At the HSE06 on r2SCAN+rVV10 geometries level, the 180° ferroelectric domain wall parallel to (010) in the polar orthorhombic (Pca2_1) phase of Hf₀.₈₃₃Y₀.₀₈₃Nb₀.₀₈₃O₂ (with the tetragonal pattern kept and the polar layers in register, one random arrangement of 216 sites) (remark: not checked against measurements; a lower form on the path isn't counted) shows a domain wall formation energy (DWE) of 302 mJ/m².

At the HSE06 on r2SCAN+rVV10 geometries level, the 180° domain wall on (010) in polar orthorhombic (Pca21) Hf0.500Zr0.500O2 (with the tetragonal pattern reversed and the polar layers in register, which is locally Pbca, one random arrangement of 168 sites) (remark: not checked against measurements) shows a domain wall formation energy (DWE) of -11 mJ/m².

At the HSE06 on r2SCAN+rVV10 geometries level, the 180° domain wall parallel to (10-10) in Al₀.₇₄₁Zn₀.₁₃₀Ti₀.₁₃₀N (wurtzite, P6_3mc) (the zigzag inversion boundary IDB*, one random arrangement of 216 sites) (remark: not checked against measurements) shows a domain wall formation energy (DWE) of 186 mJ/m² and a mean domain-wall motion barrier (rigid planar wall, one step) of 387 mJ/m².

At the r2SCAN+rVV10 level, the 180° domain wall parallel to (11-20) in Al₀.₀₈₃In₀.₉₁₇N (wurtzite, P6_3mc) (the armchair inversion boundary, one random arrangement of 240 sites) (remark: not checked against measurements) shows a domain wall formation energy (DWE) of 269 mJ/m² and a mean domain-wall motion barrier (rigid planar wall, one step) of 222 mJ/m².

At the LDA on r2SCAN+rVV10 geometries level, the 180° domain wall on (010) in polar orthorhombic (Pca21) Zr0.875Ce0.125O2 (with the tetragonal pattern kept and the polar layers in register, one random arrangement of 216 sites) (remark: not checked against measurements; the walls aren't all flat) shows a domain wall formation energy (DWE) of 154 mJ/m².